At the MACE-MPA-0 (machine-learned potential) level, LaRuFeSi2 in I-4m2 shows a volume of 17.2 Å³ per atom.